Simulation summary

We ran LAK ΔSCF on r²SCAN geometries on a Zn atom (neighbours O at 1.90, 1.91 and 1.97 Å; H at 1.78 Å; nearest metal Zn at 2.78 Å; 1.78 Å from the defect) at an O vacancy holding one H (charge +1; as H on metal; the missing O was bonded to 1 In and 3 Zn; nearest metals Zn at 1.9 Å, In at 1.9 Å, Zn at 2.0 Å, Zn at 3.1 Å and Zn at 3.2 Å) in InGaZnO4 in a low-density amorphous state at 4.75 g/cm³ (remark: not checked against measurements; a learned potential made the glass; without the cell's charged background, about 0.2 eV higher per unit of positive charge) and found that its EB(Zn 2p) − ⟨EB(Zn 2p, defect-free film)⟩ is -0.03 eV.

When a Zn atom (neighbours O at 1.89, 1.96 and 1.99 Å; H at 1.76 Å; nearest metal Zn at 2.86 Å; 1.76 Å from the defect) at an O vacancy holding one H (charge +1; as H on metal; the missing O was bonded to 1 In and 2 Zn; nearest metals Zn at 1.9 Å, In at 2.0 Å, Zn at 2.0 Å, In at 3.2 Å and Zn at 3.3 Å) in amorphous In-Zn-O with In:Zn = 1:2 is calculated with HSE06 ΔSCF on r²SCAN geometries (remark: not checked against measurements; a learned potential made the glass; without the cell's charged background, about 0.2 eV higher per unit of positive charge), the EB(Zn 2p) − ⟨EB(Zn 2p, defect-free film)⟩ is 0.31 eV.

We ran HSE06 ΔSCF on r²SCAN geometries on a Zn atom (neighbours O at 1.93, 1.95 and 2.04 Å; H at 1.63 Å; nearest metal Zn at 2.88 Å; 1.63 Å from the defect) at an O vacancy holding one H (charge -1; as H on metal; the missing O was bonded to 2 In, 1 Ga and 1 Zn; nearest metals Zn at 1.9 Å, Ga at 2.0 Å, In at 2.1 Å, In at 2.4 Å and Ga at 3.4 Å) in amorphous indium gallium zinc oxide with an atomic ratio of In:Ga:Zn = 3:1:2 (remark: not checked against measurements; a learned potential made the glass; it may ionize in a larger cell; metals trap two of the electrons, and in HSE06 such forms are almost never as stable as charge +1; without the cell's charged background, about 0.2 eV higher per unit of positive charge) and found that its EB(Zn 2p) − ⟨EB(Zn 2p, defect-free film)⟩ is 0.49 eV.

When a Zn atom (neighbours O at 1.90, 1.90, 1.97 and 2.16 Å; nearest metal Zn at 2.99 Å) in amorphous indium gallium zinc oxide with an atomic ratio of In:Ga:Zn = 5:1:6 (quenched structure 2, no defects) is calculated with LAK ΔSCF on r²SCAN geometries (remark: not checked against measurements; a learned potential made the glass), the EB(Zn 2p) − ⟨EB(Zn 2p, defect-free film)⟩ is -0.06 eV.

We ran r²SCAN ΔSCF on a Zn atom (neighbours O at 1.94, 1.97 and 2.03 Å; H at 1.67 Å; nearest metal Zn at 2.78 Å; 1.67 Å from the defect) at an O vacancy holding two H (charge +2; as one H on metal and a hydroxyl; the missing O was bonded to 4 Zn; nearest metals Zn at 2.0 Å, Zn at 2.3 Å, Zn at 2.3 Å, Zn at 2.3 Å and Zn at 3.5 Å) in amorphous indium gallium zinc oxide with an atomic ratio of In:Ga:Zn = 1:1:4 (remark: not checked against measurements; a learned potential made the glass; without the cell's charged background, about 0.2 eV higher per unit of positive charge) and found that its EB(Zn 2p) − ⟨EB(Zn 2p, defect-free film)⟩ is 0.28 eV.

When substitutional As neighboring substitutional Zn (AsSi–ZnSi) in diamond cubic silicon (charge -1, atom: Zn with 3 Si at 2.34 Å and 1 As at 2.46 Å, part of the defect) is calculated with PBEsol ΔSCF on r²SCAN geometries (remark: such values missed their lab check, which had only other elements; one k-point can split like atoms by about 0.3 eV), the ΔEB(Zn 2p) relative to Zn_Si (q = -2) is 0.48 eV.

When a Zn atom (neighbours O at 1.88, 1.90, 1.93 and 2.30 Å; nearest metal In at 3.01 Å) in amorphous In-Zn-O with In:Zn = 1:1 (quenched structure 2, no defects) is calculated with r²SCAN ΔSCF (remark: not checked against measurements; a learned potential made the glass), the EB(Zn 2p) − ⟨EB(Zn 2p, defect-free film)⟩ is 0.26 eV.

We ran HSE06 ΔSCF on r²SCAN geometries on a Zn atom (neighbours O at 1.83, 1.85 and 1.99 Å; nearest metal Ga at 2.75 Å; 2.39 Å from the defect) at an O vacancy (charge +2; the missing O was bonded to 1 Ga and 2 Zn; nearest metals Zn at 2.4 Å, Zn at 2.5 Å, Ga at 3.0 Å, Zn at 3.6 Å and Zn at 3.6 Å) in amorphous indium gallium zinc oxide with an atomic ratio of In:Ga:Zn = 1:1:2 (remark: not checked against measurements; a learned potential made the glass; without the cell's charged background, about 0.2 eV higher per unit of positive charge) and found that its EB(Zn 2p) − ⟨EB(Zn 2p, defect-free film)⟩ is 0.82 eV.

We ran PBEsol ΔSCF on r²SCAN geometries on a substitutional K impurity at the Zn site in zinc(II) oxide (charge -1, atom: Zn with 4 O at 1.98 to 2.04 Å, 5.0 Å from the defect) (remark: such values missed their lab check, which had only other elements) and found that its Zn 2p core-level shift relative to the perfect crystal is -0.41 eV.

When a Zn atom (neighbours O at 1.92, 1.95, 1.98 and 2.02 Å; nearest metal Zn at 2.88 Å) in amorphous indium gallium zinc oxide with an atomic ratio of In:Ga:Zn = 1:3:2 (quenched structure 3, no defects) is calculated with HSE06 ΔSCF on r²SCAN geometries (remark: not checked against measurements; a learned potential made the glass), the EB(Zn 2p) − ⟨EB(Zn 2p, defect-free film)⟩ is -0.03 eV.

When a Zn atom (with a share of the trapped electrons; neighbours O at 1.98, 1.99 and 2.06 Å; nearest metal Zn at 2.51 Å; 1.91 Å from the defect) at an O vacancy (charge 0; the missing O was bonded to 4 Zn; nearest metals Zn at 1.5 Å, Zn at 1.9 Å, Zn at 2.2 Å, Zn at 2.3 Å and Zn at 3.3 Å) in amorphous In-Zn-O with In:Zn = 1:3 is calculated with r²SCAN ΔSCF (remark: not checked against measurements; a learned potential made the glass; includes a lasting rearrangement of the glass), the EB(Zn 2p) − ⟨EB(Zn 2p, defect-free film)⟩ is -0.09 eV.